Computed values

Formula	Case	Theory	Remark	Result
the aqueous cleavage of the Si-O bond of SiF3-OB(OH)2 (a cluster model of borosilicate glass) by acid hydrolysis with H3O⁺	3 further explicit waters, etchant at 1 mol/L, associative path	ωB97M-V/SMD//B3LYP-D4	this method missed its lab check; probably too high, as the hydronium must stay beside the bond	Gibbs energy barrier at 25 °C (largest rise from the reactants or any minimum reached first) 58.0 kJ/mol; log10 of the Eyring rate per bond in s⁻¹ (25 °C, 1 mol/L of etchant) 2.6; log10 of the second-order Eyring rate constant per bond in L mol⁻¹ s⁻¹ (25 °C, dilute limit) 2.6
Zr-O bond-breaking reaction in wet etching of Zr silicate by aqueous HF (cluster model ZrF3-OSi(OH)3)	3 further explicit waters, etchant at 1 mol/L, a path on which the metal first binds the new group	PBE0-D3(BJ)/SMD//B3LYP-D4	this method missed its lab check; the metal has fewer neighbors than in many solids, so may react far more easily than its film; the metal may hold too few waters; ωB97M-V's barriers on metals are below measured ones; forms with a further bridge, which can be much lower, were left out	Gibbs energy barrier at 25 °C (largest rise from the reactants or any minimum reached first) 36.7 kJ/mol; log10 of the Eyring rate per bond in s⁻¹ (25 °C, 1 mol/L of etchant) 6.4
aqueous-phase scission of the Si-O linkage by H3PO4 in the Si(CH3)F2-OSiH3 cluster representing a low-κ SiCOH dielectric	3 further explicit waters, etchant at 1 mol/L, an alternative to the lowest path found, associative path	ωB97M-V/SMD//B3LYP-D4	this method missed its lab check	Gibbs energy barrier at 25 °C (largest rise from the reactants or any minimum reached first) 74.0 kJ/mol
the aqueous oxidation of the Si-Si bond of Si(SiH3)F2-SiH3 (a cluster model of silicon) by H2O2	2 further explicit waters, etchant at 1 mol/L, multistep oxidation	LC-ωPBE-D3(BJ)/SMD//B3LYP-D4	this method missed its lab check	Gibbs energy barrier at 25 °C (largest rise from the reactants or any minimum reached first) 76.2 kJ/mol; log10 of the Eyring rate per bond in s⁻¹ (25 °C, 1 mol/L of etchant) -0.6
the aqueous cleavage of the Si-O bond of Si(OSiH3)(OH)2-OSiH3 (a cluster model of SiO2) by H3PO4 with H3O⁺	3 further explicit waters, etchant at 1 mol/L, its parts already together, associative path	LC-ωPBE-D3(BJ)/SMD//B3LYP-D4	this method missed its lab check	Gibbs energy barrier at 25 °C (largest rise from the reactants or any minimum reached first) 72.8 kJ/mol; log10 of the Eyring rate per bond in s⁻¹ (25 °C, 1 mol/L of preassociated etchant) 0.0
the aqueous cleavage of the Ga-O bond of Ga(OH)2(H2O)-OZn(OH)(H2O)2 (a cluster model of an oxide of In, Ga, Zn or Sn, such as IGZO or ITO) by HF	3 further explicit waters, etchant at 1 mol/L, a path on which the metal first binds the new group	r2SCAN-D4/SMD//B3LYP-D4	this method missed its lab check; the metal has fewer neighbors than in many solids, so may react far more easily than its film; the metal may hold too few waters; ωB97M-V's barriers on metals are below measured ones; forms with a further bridge, which can be much lower, were left out	Gibbs energy barrier at 25 °C (largest rise from the reactants or any minimum reached first) 37.2 kJ/mol; log10 of the Eyring rate per bond in s⁻¹ (25 °C, 1 mol/L of etchant) 6.3
aqueous Si(SiH3)3–F + H2O reaction (Si–F cleavage, cluster model of Si following a halogen etch)	no further explicit waters, etchant at 1 mol/L, direct path with no adduct	ωB97M-V/C-PCM//B3LYP-D4	this method missed its lab check	Gibbs energy barrier at 25 °C (largest rise from the reactants or any minimum reached first) 130.6 kJ/mol; log10 of the Eyring rate per bond in s⁻¹ (25 °C, in pure water) -10.1
wet-etch step in which aqueous F⁻ breaks the Ge-Si bond of the SiGe cluster model GeH2(SiH3)-SiH3	6 further explicit waters, etchant at 1 mol/L, direct path with no adduct	PBE0-D3(BJ)/SMD//B3LYP-D4	this method missed its lab check; rough, as its top isn't a saddle; ωB97M-V's barriers for Ge and SiGe are far above those from measured etch rates	Gibbs energy barrier at 25 °C (largest rise from the reactants or any minimum reached first) 168.8 kJ/mol; log10 of the Eyring rate per bond in s⁻¹ (25 °C, 1 mol/L of etchant) -16.8